Calculated properties

BaAg2GaSn(011) surface (space group #44), terminated by a half layer of Ba, with Ag beneath | DFT-r2SCAN | work function φ: 2.45 eV
Mn5GeB2(110) surface (space group #140), B-terminated, with Mn4B2 beneath | DFT-r2SCAN | work function φ: 4.69 eV
LaPd2SbP (space group P4/nmm), (001) surface, ending in 2 Pd over Sb | DFT-r2SCAN | work function φ: 4.37 eV
HfRuSi (space group P-62m), (11-21) surface, ending in 2 Si over 2 Hf | DFT-r2SCAN | work function φ: 4.28 eV